{"compound": "Ga jump along Si⁰–Si³⁺–O at Si(001)/SiO2 with interface roughness (entry 2, d_Si–Si = 2.27 Å, θ_Si–O–Si = 124°, q = +1)", "method": "HSE06", "formation energy E_f with respect to the atom in crystalline silicon and a host of the same charge [eV]": -1.20, "E_final − E_initial for the jump [eV]": 3.79, "migration barrier [eV]": 5.13}
{"compound": "fluorine migrating along the O-Si(IV)-O linkage at the interface between Si(111) and SiO2 at a strain of -2.4% and a total charge of -1 (model A, around site 16, Si-O-Si angles of 139° and 152°)", "method": "HSE06", "remark": "the structure didn't stay intact", "formation energy E_f with respect to the atom in crystalline silicon and a host of the same charge [eV]": -0.68}